{"compound": "Ti2CN", "space_group": "R-3m, #166", "system": "neutral vacant C site, cell size N_atoms = 28", "method": "GGA-PBEsol", "density of states within about 0.4 eV of the Fermi energy [states/eV per atom]": 0.315}
{"compound": "TiNbGe2Si2(100) surface", "space_group": "C2, #5", "system": "thickness t = 8.6 Å", "method": "GGA-PBE", "calculated VBM–CBM gap [eV]": 0.00}
{"compound": "CsCrF4", "space_group": "P-62m, #189", "method": "GGA-PBEsol", "largest on-site spin moment [μ_B]": 2.282}
{"compound": "AlInO3", "space_group": "C2/m, #12", "method": "GGA-PBE", "remark": "doubtful", "mh* (harmonic average over directions) [m₀]": 4.828}
{"compound": "ordered Sn0.25Si0.75(11-20) surface", "space_group": "R3m, #160", "system": "8.1 Å slab, dangling bonds saturated with H", "method": "rVV10", "conduction band minimum below the vacuum level [eV]": 3.64}
{"compound": "MgCd3Zn2O6", "space_group": "P3m1, #156", "system": "Cu substitutional on Zn (site 2 of 2), doped with 25% copper", "method": "r²SCAN", "net spin magnetic moment per cell [μ_B]": 1.089, "largest on-site spin moment [μ_B]": 0.706}
{"compound": "ordered ThSi0.5Ge0.5(010) surface", "space_group": "Pmc2_1, #26", "system": "thickness t = 11.7 Å", "method": "r²SCAN", "electron work function [eV]": 3.31}
{"compound": "calcium cyanamide (CaCN2)", "space_group": "R-3m, #166", "system": "(11-20) slab, thickness t = 7.4 Å", "method": "HSE06@PBE", "calculated direct gap Eg,dir [eV]": 4.257}